Simulation summary

Q: What does LDA on r²SCAN+rVV10 geometries give for a tetragonal P4mm BaTiO3(001) ferroelectric capacitor with Ir(001) electrodes under short-circuit boundary conditions (17 cation planes thick, ending in TiO2, fcc Ir strained to fit the film, abrupt single-domain model) (remark: not checked against measurements; carriers spilled into the film in r2SCAN+rVV10, so barriers and fields reflect a pinned band edge, not the interface)?
A: The out-of-plane electric field in the film (negative if it opposes the polarization) is -1.8 MV/cm.

Task: estimate the RPBE on r²SCAN+rVV10 geometries result for (100)-oriented t-ZrO2 (P42/nmc) between two tungsten (110) electrodes shorted together (8 cation planes thick, clamped to the polar phase's lattice, pseudocubic indices, fourfold axis in the plane along the polar phase's long axis, bcc W strained to fit the film, abrupt single-domain model) (remark: not checked against measurements).
Answer: out-of-plane electric field in the film (magnitude) 0.4 MV/cm

Q: What does TASK on r²SCAN+rVV10 geometries give for a shorted BaTiO3 FeCAP (P4mm phase, (001) orientation) with SrO-terminated SrRuO3(001) on both sides (13 cation planes thick, ending in TiO2, cubic perovskite SrRuO3 strained to fit the film, abrupt single-domain model) (remark: not checked against measurements)?
A: The out-of-plane electric field in the film (negative if it opposes the polarization) is -2.5 MV/cm.

Q: What does PBEsol on r²SCAN+rVV10 geometries give for a shorted metal-ferroelectric-metal structure of Pca2_1 HfO2(001) with B-terminated TiB2(0001) as top and bottom electrodes (8 cation planes thick, AlB2-type TiB2 strained to fit the film, abrupt single-domain model, polarization counted from cubic fluorite) (remark: not checked against measurements)?
A: The out-of-plane electric field in the film (negative if it opposes the polarization) is 2.7 MV/cm.

Q: What does RPBE on r²SCAN+rVV10 geometries give for a shorted capacitor of wurtzite AlN (0001) between Ag(111) electrodes (8 cation planes thick, fcc Ag strained to fit the film, abrupt single-domain model) (remark: not checked against measurements; the electrode is strained by up to 5.3%; an electrode reconstructed)?
A: The out-of-plane electric field in the film (negative if it opposes the polarization) is -6.9 MV/cm.

Q: What does RPBE on r²SCAN+rVV10 geometries give for a shorted HfO2-based FeCAP (Pca21 phase, (001) orientation) with NiSi2(001) electrodes terminated by nickel (8 cation planes thick, fluorite-type NiSi2 strained to fit the film, abrupt single-domain model, polarization counted from cubic fluorite) (remark: not checked against measurements; the electrode is strained by up to 6.7%)?
A: The out-of-plane electric field in the film (negative if it opposes the polarization) is 0.8 MV/cm.

Q: What does r²SCAN+rVV10 give for a shorted metal-ferroelectric-metal structure of Pca2_1 Hf0.5Zr0.5O2(001) with Mo(110) as top and bottom electrodes (8 cation planes thick, ordered alloy, bcc Mo strained to fit the film, abrupt single-domain model, polarization counted from cubic fluorite, with 1/2 O removed and 1/2 N added for each outermost cation at its top interface, polarized away from the top interface) (remark: not checked against measurements)?
A: The out-of-plane electric field in the film (negative if it opposes the polarization) is -0.4 MV/cm.

Q: What does LDA on r²SCAN+rVV10 geometries give for a shorted metal-ferroelectric-metal structure of Pca2_1 Hf0.5Zr0.5O2(111) with Ru(0001) as top and bottom electrodes (6 cation planes thick, ordered alloy, hcp Ru strained to fit the film, abrupt single-domain model, polarization counted from cubic fluorite, with 1/2 O removed and 1/2 N added for each outermost cation at its top interface, polarized toward the top interface) (remark: not checked against measurements)?
A: The out-of-plane electric field in the film (negative if it opposes the polarization) is -0.8 MV/cm.